Computed values

PBEsol predicts that Ti2TaWAl8 (Imm2) (+1.5% uniaxial strain along [100]) has a cell parameter a of 3.943 Å, a length of lattice vector b of 7.840 Å, a length of lattice vector c of 12.06 Å, a ρ_calc of 6.025 g/cm^3, a nearest-neighbor distance averaged over all atoms of 2.682 Å and a minimum first-shell distance around Ta of 2.702 Å.

PBE gives Cd2AsCl (R-3m) a cell parameter a of 4.143 Å, a length of lattice vector c of 19.88 Å, a ρ_calc of 5.651 g/cm^3 and a nearest-neighbor distance averaged over all atoms of 2.842 Å.

PBE gives Ag5LiF6 (P-3m1) (-3% biaxial strain in the (0001) plane) a cell parameter a of 3.048 Å, a length of lattice vector c of 19.89 Å, a ρ_calc of 6.851 g/cm^3, a nearest-neighbor distance averaged over all atoms of 2.385 Å, a minimum first-shell distance around Ag of 2.486 Å and a distance from silver to the furthest atom in its first coordination sphere of 2.517 Å.

r2SCAN predicts that Ga6Al2P7As (P3m1) (+0.75% biaxial strain in the (0001) plane) has a cell parameter a of 3.893 Å, a length of lattice vector c of 25.41 Å, a ρ_calc of 3.803 g/cm^3, a nearest-neighbor distance averaged over all atoms of 2.376 Å, a minimum first-shell distance around P of 2.371 Å and a distance from phosphorus to the furthest atom in its first coordination sphere of 2.382 Å.

PBE+U predicts that LiMg6FeO8 (P4/mmm) has a cell parameter a of 4.205 Å and a length of lattice vector c of 8.541 Å.

PBE predicts that SnSi2O6 (C222) (at 10 GPa) has a cell parameter a of 5.224 Å, a length of lattice vector b of 7.800 Å, a length of lattice vector c of 6.150 Å, a ρ_calc of 3.590 g/cm^3, a nearest-neighbor distance averaged over all atoms of 1.641 Å and a minimum first-shell distance around Sn of 1.935 Å.

r2SCAN+D3(BJ) gives GaB2N3 (P-6m2) a cell parameter a of 2.586 Å, a length of lattice vector c of 22.61 Å, a ρ_calc of 3.382 g/cm^3 and a nearest-neighbor distance averaged over all atoms of 1.622 Å.

PBEsol gives anatase HfO2 a cell parameter a of 3.973 Å, a length of lattice vector c of 10.46 Å, a ρ_calc of 8.467 g/cm^3, a nearest-neighbor distance averaged over all atoms of 2.048 Å and a minimum Hf–neighbor distance d_min of 2.048 Å. In experiments on HfO2 (phase not stated), the density is 10.2 g/cm³.

PBE predicts that Ge3N2P2 (Pm) has a cell parameter a of 7.888 Å, a length of lattice vector b of 3.273 Å, a length of lattice vector c of 9.239 Å, a ρ_calc of 4.437 g/cm^3, a nearest-neighbor distance averaged over all atoms of 2.032 Å and a ∠(a, c) of the conventional cell of 105.0 °.

PBE predicts that Mn3Zn2Al (P4/mmm) has a cell parameter a of 2.749 Å, a length of lattice vector c of 10.68 Å, a ρ_calc of 6.635 g/cm^3 and a nearest-neighbor distance averaged over all atoms of 2.631 Å.

PBEsol predicts that Fe4Ni (Fmmm) (-1% biaxial strain in the (001) plane) has a cell parameter a of 2.802 Å, a length of lattice vector b of 3.870 Å, a length of lattice vector c of 19.73 Å, a ρ_calc of 8.758 g/cm^3, a nearest-neighbor distance averaged over all atoms of 2.389 Å and a minimum first-shell distance around Fe of 2.389 Å.

PBE gives Sr2ZnMoO6 (Fm-3m) (at 2.5 GPa) a cell parameter a of 7.971 Å, a ρ_calc of 5.674 g/cm^3, a nearest-neighbor distance averaged over all atoms of 2.112 Å, a minimum first-shell distance around Mo of 1.917 Å, a distance from molybdenum to the furthest atom in its first coordination sphere of 1.917 Å and a volume change of -1.767 %.

r2SCAN gives AuCuSn2 (Pnnm) (+2% uniaxial strain along [010]) a cell parameter a of 5.254 Å, a length of lattice vector b of 7.435 Å, a length of lattice vector c of 4.296 Å, a ρ_calc of 9.855 g/cm^3, a nearest-neighbor distance averaged over all atoms of 2.685 Å and a minimum first-shell distance around Cu of 2.627 Å.

PBE gives zincblende SiC a cell parameter a of 4.386 Å, a ρ_calc of 3.156 g/cm^3, a nearest-neighbor distance averaged over all atoms of 1.899 Å, a minimum first-shell distance around C of 1.899 Å and a distance from carbon to the furthest atom in its first coordination sphere of 1.899 Å. Measurements on SiC (F-43m) find a = 4.35 Å (fcc) and a density of 3.22 g/cm³ (3C, 300 K).

PBE+D3(BJ) gives TaMo3S6Te2 (P-6m2) a cell parameter a of 3.262 Å, a length of lattice vector c of 24.93 Å, a ρ_calc of 6.623 g/cm^3 and a nearest-neighbor distance averaged over all atoms of 2.500 Å.

PBEsol predicts that Ge3Si3C2 (P3m1) has a cell parameter a of 3.351 Å, a length of lattice vector c of 12.40 Å, a ρ_calc of 4.491 g/cm^3 and a nearest-neighbor distance averaged over all atoms of 2.091 Å.

r2SCAN predicts that Os (P63/mmc) (at 7.5 GPa) has a cell parameter a of 2.724 Å, a length of lattice vector c of 4.300 Å, a ρ_calc of 22.86 g/cm^3, a nearest-neighbor distance averaged over all atoms of 2.664 Å, a minimum first-shell distance around Os of 2.664 Å and a distance from osmium to the furthest atom in its first coordination sphere of 2.724 Å. Measurements on Os (hcp, P63/mmc) at ambient pressure find a density of 22.5 g/cm³ (293 K). Measurements on Os (hexagonal, P63/mmc) at ambient pressure find a = 2.735, c = 4.319 Å (298 K).

PBEsol gives Pb2Sn2Se2TeS (P4/mmm) a cell parameter a of 4.303 Å, a length of lattice vector c of 12.07 Å, a ρ_calc of 7.202 g/cm^3 and a nearest-neighbor distance averaged over all atoms of 2.955 Å.

rev-vdW-DF2 predicts that Ge2VSbTe5 (P3m1) has a cell parameter a of 4.159 Å, a length of lattice vector c of 16.68 Å, a ρ_calc of 6.353 g/cm^3, a nearest-neighbor distance averaged over all atoms of 2.876 Å, a minimum first-shell distance around Te of 2.763 Å and a distance from tellurium to the furthest atom in its first coordination sphere of 3.088 Å.

rev-vdW-DF2 predicts that WMoSe2Te2 (Pm) (-1% uniaxial strain along [100]) has a cell parameter a of 6.018 Å, a length of lattice vector b of 3.407 Å, a length of lattice vector c of 13.66 Å, a ρ_calc of 8.218 g/cm^3, a nearest-neighbor distance averaged over all atoms of 2.641 Å and a minimum first-shell distance around Se of 2.538 Å.

PBE predicts that GeWO5 (Pmma) (+1% uniaxial strain along [100]) has a cell parameter a of 6.833 Å, a length of lattice vector b of 3.729 Å, a length of lattice vector c of 6.144 Å, a ρ_calc of 7.137 g/cm^3, a nearest-neighbor distance averaged over all atoms of 1.899 Å and a minimum first-shell distance around Ge of 1.865 Å.

PBEsol predicts that MnCoSb4 (P2/m) (-2% uniaxial strain along [100]) has a cell parameter a of 5.568 Å, a length of lattice vector b of 3.349 Å, a length of lattice vector c of 6.495 Å, a ρ_calc of 8.239 g/cm^3, a nearest-neighbor distance averaged over all atoms of 2.527 Å and a minimum first-shell distance around Mn of 2.579 Å.

PBE predicts that SnSi4C5 (P3m1) has a cell parameter a of 3.197 Å, a length of lattice vector c of 13.16 Å, a ρ_calc of 4.149 g/cm^3, a nearest-neighbor distance averaged over all atoms of 1.915 Å, a minimum first-shell distance around C of 1.856 Å and a distance from carbon to the furthest atom in its first coordination sphere of 2.064 Å.

PBE gives InGaAl2O6 (R3) (-1.6% uniaxial strain along [0001]) a cell parameter a of 5.071 Å, a length of lattice vector c of 13.52 Å, a ρ_calc of 5.537 g/cm^3, a nearest-neighbor distance averaged over all atoms of 1.926 Å, a minimum first-shell distance around Ga of 1.949 Å and a distance from gallium to the furthest atom in its first coordination sphere of 2.153 Å.